An O atom (bonded to 1 In and 2 Ga; 3.05 Å from the defect) at interstitial H (charge -1; as a hydroxyl; nearest metals Ga at 2.4 Å, Ga at 2.7 Å, Ga at 2.7 Å, In at 2.7 Å and In at 2.8 Å) in amorphous phase of In-Ga-Zn-O with 1:3:2 cation stoichiometry was studied in HSE06 on r2SCAN geometries (remark: such values missed their lab check; a learned potential made the glass; metals trap two of the electrons, and in HSE06 such forms are almost never as stable as charge +1), where its nuclear quadrupole coupling constant C_Q of ¹⁷O equals 4.79 MHz.
Within HSE06 on r2SCAN geometries, an O atom (bonded to 2 Ga and 1 Zn at 1.84 to 2.01 Å) (the higher in coupling of 2 such) in amorphous Ga-Zn oxide (Ga:Zn = 1:1) (defect-free, quenched sample 8) (remark: such values missed their lab check; a learned potential made the glass) is found to have a nuclear quadrupole coupling constant C_Q of ¹⁷O of 4.99 MHz.
Within r²SCAN, an O atom (bonded to 2 In and 1 Ga; to 3 In and 1 Ga without the defect; 2.56 Å from the defect) at an O vacancy holding one H (charge +1; as H on metal; the missing O was bonded to 4 In; nearest metals In at 2.0 Å, In at 2.5 Å, In at 2.6 Å, In at 3.4 Å and In at 4.2 Å) in amorphous phase of In-Ga-Zn-O with 10:1:1 cation stoichiometry (remark: such values missed their lab check; a learned potential made the glass) is found to have a nuclear quadrupole coupling constant C_Q of ¹⁷O of 3.07 MHz and a quadrupolar asymmetry parameter η_Q of 0.60.
Within r²SCAN, an O atom (neighbours Ga at 1.95 Å (which has 5 O), Ga at 2.01 Å (6 O), In at 2.07 Å (5 O), Ga at 2.26 Å (4 O); 2.57 Å from the defect) at interstitial H (charge -1; as H on metal; nearest metals Ga at 1.6 Å, In at 2.1 Å, Ga at 3.0 Å, Ga at 3.0 Å and Ga at 3.3 Å) in amorphous In-Ga mixed oxide with a molar In-to-Ga ratio of 1:5 (remark: such values missed their lab check; a learned potential made the glass; usually not the lowest form at this charge) is found to have a nuclear quadrupole coupling constant C_Q of ¹⁷O of 4.04 MHz and a quadrupolar asymmetry parameter η_Q of 0.82.
An O atom (bonded to 3 In; 3.57 Å from the defect) at an O vacancy with one H 3.5 Å away (charge -1; as H on metal; the missing O was bonded to 3 In and 1 Zn; the metals nearest to the vacant site are In at 1.9 Å, In at 2.2 Å, In at 2.2 Å, In at 2.4 Å and Zn at 2.9 Å) in amorphous In-Ga-Zn oxide (In:Ga:Zn = 4:2:3) was studied in LAK on r2SCAN geometries (remark: such values missed their lab check; a learned potential made the glass; it may ionize in a larger cell; metals trap two of the electrons, and in HSE06 such forms are almost never as stable as charge +1), where its nuclear quadrupole coupling constant C_Q of ¹⁷O equals 3.02 MHz.
An O atom (bonded to 3 Ga; 2.61 Å from the defect) at an O vacancy with one H 2.9 Å away (charge -1; as H on metal; the missing O was bonded to 3 Ga; the metals nearest to the vacant site are Ga at 1.3 Å, Ga at 1.6 Å, Ga at 2.6 Å, Ga at 3.5 Å and Ga at 3.5 Å) in amorphous Ga2O3 was studied in r²SCAN (remark: such values missed their lab check; a learned potential made the glass; metals trap two of the electrons), where its nuclear quadrupole coupling constant C_Q of ¹⁷O equals 6.40 MHz and its quadrupolar asymmetry parameter η_Q equals 0.39.
An O atom (bonded to 1 Ga and 3 Zn at 1.88 to 2.10 Å) in amorphous Ga-Zn mixed oxide with a molar Ga-to-Zn ratio of 1:2 (defect-free, quenched sample 7) was studied in r²SCAN (remark: such values missed their lab check; a learned potential made the glass), where its nuclear quadrupole coupling constant C_Q of ¹⁷O equals -2.32 MHz and its quadrupolar asymmetry parameter η_Q equals 0.86.
An O atom (bonded to 2 In, 1 Ga and 1 Zn at 1.98 to 2.16 Å) in amorphous phase of In-Ga-Zn-O with 3:2:1 cation stoichiometry (defect-free, quenched sample 6) was studied in r²SCAN (remark: such values missed their lab check; a learned potential made the glass; the sign means little, as η is near 1), where its nuclear quadrupole coupling constant C_Q of ¹⁷O equals 1.71 MHz and its quadrupolar asymmetry parameter η_Q equals 0.93.